First-principles data

Within r²SCAN+U, Al3MoO6 (R-3) is found to have a calculated bandgap of 4.2 eV. Within r2SCAN, monoclinic PtGaAlO<sub>5</sub> (#13) is found to have a calculated bandgap of 1.5 eV. Al2GeO5 (Pnnm) was studied in HSE06, where its calculated bandgap equals 5.7 eV. Within HSE06, tetragonal CaPdF<sub>4</sub> (#140) is found to have a calculated bandgap of 3.5 eV. Within HSE06, hexagonal Na<sub>6</sub>Cd<sub>2</sub>O<sub>2</sub>(O<sub>2</sub>)<sub>3</sub> (#187) is found to have a calculated bandgap of 1.8 eV. trigonal Ga<sub>3</sub>MoO<sub>6</sub> (#164) was studied in r²SCAN+rVV10, where its calculated bandgap equals 0.6 eV. Within r²SCAN+rVV10, tetragonal La<sub>2</sub>V<sub>5</sub>Sb<sub>3</sub> (#99) is found to have a calculated bandgap of 0.0 eV. Within r²SCAN+rVV10, rhombohedral Ni<sub>3</sub>GeS<sub>5</sub> (#166) is found to have a calculated bandgap of 0.4 eV. triclinic CaCu<sub>4</sub>O<sub>3</sub> (#2) was studied in r2SCAN, where its calculated bandgap equals 1.3 eV. monoclinic W<sub>3</sub>Se<sub>6</sub>S<sub>4</sub> (#5) was studied in r²SCAN+rVV10, where its calculated bandgap equals 1.5 eV. Within HSE06 with spin-orbit coupling, hexagonal RbSnAs (#186) is found to have a calculated bandgap of 0.6 eV. Within r²SCAN+rVV10, In3GaBi4 (P-43m) is found to have a calculated bandgap of 0.0 eV.